Computed values

perovskite BaZrO₃:N,F (1 N_O + 1 F_O per 8 f.u.), most stable configuration found, relaxed to zero stress, Pmm2, a_pc ≤ b_pc ≤ c_pc | r2SCAN+rVV10 (remark: not checked against measurements; its symmetry isn't settled; includes local shifts around the defects) | average Zr polar off-centering along a 0.002 angstrom | polar displacement parallel to b averaged over zirconium sites 0.000 angstrom | average Zr polar off-centering along c 0.000 angstrom | polarization P from ionic displacements and formal charges 0.4 μC cm⁻²
SrZrO₃ perovskite with 2 H_i and 1 V_Sr per 8 f.u., most stable configuration found, stress-free, Pm symmetry, pseudocubic setting (a ≤ b ≤ c) | r2SCAN+rVV10 (remark: not checked against measurements; includes local shifts around the defects) | average Zr polar off-centering along a 0.055 angstrom | polar displacement parallel to b averaged over zirconium sites 0.000 angstrom | average Zr polar off-centering along c 0.014 angstrom